Calculated properties

hexagonal WReSe₄ (P6̄m2, hexagonal) was studied in DFT-r2SCAN, where its DOS within ~0.2 eV of EF equals 0.358 states/eV per atom, its spin polarization ratio near the Fermi energy equals 86.97 % and its largest atomic spin magnetic moment equals 0.933 μ_B.